| formula | symmetry | system | theory | remark | formation energy E_f [eV] |
|---|---|---|---|---|---|
| Ti3VC2N2 | P4/mmm, #123 | neutral missing Ti atom (next to 4 C and 2 N), 32-atom cell, chemical potentials of the pure elements | PET-OMAD-S (machine-learned potential) | - | 5.83 |
| GaAl7N4P4 | Cm, #8 | neutral missing P atom (site 4 of 4), 48-atom cell, chemical potentials of the pure elements | PET-OMat-S (machine-learned potential) | - | 1.34 |
| NaCl-type cerium monoxide | - | neutral H at an interstitial site, Ce-rich case, periodic cell with 32 atoms | r²SCAN | - | 0.44 |
| LaSAt | R-3m, #166 | neutral missing At atom, 24-atom cell, chemical potentials of the pure elements | HSE06+D3(BJ) | doubtful: it includes the strain energy of another functional's geometry | 3.97 |
| Sc3In2AlN6 | P2/m | neutral In vacancy, 24-atom cell, from the pure elements | PBEsol | doubtful | 4.32 |
| LaZrNi8B2 | P6/mmm, #191 | neutral antisite La on the Ni sublattice (6-fold site), 36-atom cell, chemical potentials of the pure elements | PBEsol | - | 1.41 |
| Ti3InN2 | P6_3/mmc, #194 | neutral antisite In on the Ti sublattice (6-fold site), 48-atom cell, chemical potentials of the pure elements | r2SCAN+D3(BJ)+SOC | - | 6.69 |
| La2YPt2 | P4/mbm, #127 | neutral missing Pt atom, 30-atom cell, chemical potentials of the pure elements | PBEsol | - | 2.59 |
| Ir2Ga | P2/m, #10 | neutral H at an interstitial site, Ga-rich case, periodic cell with 24 atoms | rev-vdW-DF2 | doubtful: it includes the strain energy of another functional's geometry | 0.72 |
| Sr2Rh2GeSi | P4mm | neutral Si interstitial, 24-atom cell, from the pure elements | vdW-DF3-opt2 | - | 0.25 |
| InGaB2N4 | I-42m, #121 | neutral missing In atom, 32-atom cell, chemical potentials of the pure elements | PET-OMat-S (machine-learned potential) | - | 2.65 |
| Ca5Ga3 | Fmmm | neutral Ca-on-Ga antisite (site 2 of 3), 32-atom cell, Ga-rich | r²SCAN | - | 3.00 |
| Sr2MgIr4Sb3 | P-4m2, #115 | neutral missing Sr atom, 30-atom cell, chemical potentials of the pure elements | PET-MAD-S 1.6 (machine-learned potential) | - | 3.34 |
| CeC3O6H3 | R3m, #160 | neutral missing H atom, 26-atom cell, chemical potentials of the pure elements | PBEsol | - | 2.10 |
| Nb2WCo9 | P4/mmm, #123 | neutral antisite W on the Co sublattice (site 1 of 4), 48-atom cell, chemical potentials of the pure elements | HSE06 | doubtful: it includes the strain energy of another functional's geometry | 0.47 |
| NbWCr2 | P4/mmm, #123 | neutral missing W atom, 32-atom cell, chemical potentials of the pure elements | r²SCAN | - | 5.07 |
| Pd9CuIn2 | P4/mmm, #123 | neutral missing Pd atom (site 4 of 4), 24-atom cell, chemical potentials of the pure elements | BEEF-vdW | doubtful: it includes the strain energy of another functional's geometry | 0.73 |
| Ag5CuAl4 | Pm | neutral Ag vacancy (site 3 of 5), 40-atom cell, from the pure elements | PET-OMat-S (machine-learned potential) | - | 0.37 |
| Ir2RhAl3 | P4/mmm, #123 | neutral missing Rh atom, 24-atom cell, chemical potentials of the pure elements | HSE06 | doubtful: it includes the strain energy of another functional's geometry | 2.67 |
| BaCa | R-3m, #166 | neutral N at an interstitial site, Ca-rich case, periodic cell with 32 atoms | PET-OMat-S (machine-learned potential) | - | -1.73 |
| Mg3IrZn8 | Cm | neutral Zn vacancy (site 3 of 4), 36-atom cell, from the pure elements | r2SCAN+SOC | doubtful: it includes the strain energy of another functional's geometry | 0.19 |
| SnSi5C6 | P-4m2, #115 | neutral H at an interstitial site, 48-atom cell, chemical potentials of the pure elements | MS0 | doubtful: it includes the strain energy of another functional's geometry | 2.19 |
| beta-CaB2H8 | P4_2/m, #84 | neutral missing H atom (site 3 of 3), 44-atom cell, chemical potentials of the pure elements | PBEsol | - | 1.99 |
| Y2I3 | C2/m, #12 | neutral missing Y atom (9-fold site), I-rich case, periodic cell with 30 atoms | MACE-MPA-0+D3(BJ) (machine-learned potential) | - | -1.94 |